Calculated properties

* tetragonal Mn2TaGe (P4/mmm): HSE06 (remark: doubtful: it includes the strain energy of another functional's geometry) energy of formation 0.50 eV per atom
* hexagonal InSc2Se (P6_3/mmc): BEEF-vdW (remark: doubtful: it includes the strain energy of another functional's geometry) energy of formation -0.94 eV per atom
* cubic In2Sc6O (Fm-3m): MACE-MPA-0 (machine-learned potential) energy of formation -0.96 eV per atom
* rhombohedral BiInSe2 (R3m): HSE06 energy of formation -0.37 eV per atom